Computed values

- ZnSnAs2P12 in Pnma: GGA-PBEsol density 3.71 g/cm³